Calculated properties

compound & system & functional & remark & result \\
\hline
the transition state for diffusion of O into the Co/Si-terminated CoSi2(110) surface & 1.2 O atoms/nm², between its most stable site up to 2.15 Å deep and that 2.15 to 4.3 Å deep & rev-vdW-DF2 & - & greatest distance moved by a host atom 0.65 angstrom; energy penalty for host lattice deformation 1.92 eV \\
transition state of C penetration into the ferromagnetic Ni(111) surface & 2.1 C/nm², most stable surface site ↔ most stable subsurface site within the top 2.15 Å & rev-vdW-DF2 & - & greatest distance moved by a host atom 0.40 angstrom; energy penalty for host lattice deformation 1.04 eV \\
tetragonal MoSi$_{2}$(110) (Mo/Si-terminated) with F in a subsurface interstitial site & F coverage of 1.9 atoms/nm², most favorable site 2.15 to 4.3 Å beneath the surface & rev-vdW-DF2 & metastable, as a structure with a displaced host atom lies over 1 eV lower & greatest distance moved by a host atom 0.94 angstrom; energy penalty for host lattice deformation 2.40 eV \\
atomic O on the Al-terminated NiAl(100) surface & the most weakly bound atom of an adsorbed layer of 4.5 O atoms/nm² (3 per cell), with the others left on the surface, most stable site & rev-vdW-DF2 & the layer reconstructs the surface, and other reconstructions may be lower & maximum displacement d$_{max}$ of any host atom in response to all O in the supercell 1.54 angstrom; elastic energy stored in the cell's host lattice by all its oxygen atoms 1.61 eV \\
interstitial H atom beneath the Pd(111) surface & weakest-bound H at 10.1 atoms/nm² (6/cell), most stable subsurface site at depth ≤ 2.15 Å, others still adsorbed & rev-vdW-DF2 & - & maximum displacement d$_{max}$ of any host atom in response to all H in the supercell 0.09 angstrom; elastic energy stored in the cell's host lattice by all its hydrogen atoms 0.09 eV \\
O at a subsurface interstitial position under TiN(100) & O coverage of 1.4 atoms/nm², most favorable site at most 2.15 Å beneath the surface & rev-vdW-DF2 & a host atom moved far off its site & greatest distance moved by a host atom 1.39 angstrom; energy penalty for host lattice deformation 2.88 eV \\
interstitial nitrogen just below the Ni/Si-terminated (010) surface of NiSi & axes b < a < c, weakest-bound N of an adlayer of 10.4 atoms/nm² (6 per cell) moved below the surface to its most stable site 2.15 to 4.3 Å deep, other N atoms left on the surface & rev-vdW-DF2 & - & maximum displacement d$_{max}$ of any host atom in response to all N in the supercell 1.11 angstrom; elastic energy stored in the cell's host lattice by all its nitrogen atoms 4.30 eV \\
subsurface interstitial C under the Al/Ru-terminated RuAl(110) surface & 1.3 C atoms/nm², most stable site up to 2.15 Å deep & rev-vdW-DF2 & - & greatest distance moved by a host atom 0.78 angstrom; energy penalty for host lattice deformation 1.08 eV \\
Ni-terminated δ-Ni$_{2}$Si(100) with subsurface interstitial O & axes b < a < c, 1.9 O atoms/nm², most stable site up to 2.15 Å deep & rev-vdW-DF2 & a whole plane shifted sideways, so it may depend on the slab's size & greatest distance moved by a host atom 0.84 angstrom; energy penalty for host lattice deformation 1.45 eV \\
surface-bound H atom on a slab of Ti$_{5}$Si$_{3}$(0001) with Si and Ti in the top layer & 2.1 × 10¹⁴ H atoms/cm², lowest-energy position & rev-vdW-DF2 & - & greatest distance moved by a host atom 0.11 angstrom; energy penalty for host lattice deformation 0.08 eV \\
interstitial O in the subsurface of Si-terminated Mo$_{3}$Si(110) & weakest-bound O at 10.3 atoms/nm² (7/cell), most stable subsurface site at depth ≤ 2.15 Å, others still adsorbed & rev-vdW-DF2 & metastable, as a structure with another adatom moved lies over 1 eV lower & maximum displacement d$_{max}$ of any host atom in response to all O in the supercell 0.72 angstrom; elastic energy stored in the cell's host lattice by all its oxygen atoms 3.31 eV \\
surface-bound N atom on a slab of TiSi(210) with Si and Ti in the top layer & axes b < c < a, the most weakly bound atom of an adsorbed layer of 10.3 N atoms/nm² (10 per cell), with the others left on the surface, most stable site & rev-vdW-DF2 & the layer reconstructs the surface, and other reconstructions may be lower; metastable, as a structure with one of the layer's atoms under the surface lies lower & maximum displacement d$_{max}$ of any host atom in response to all N in the supercell 2.09 angstrom; elastic energy stored in the cell's host lattice by all its nitrogen atoms 8.96 eV \\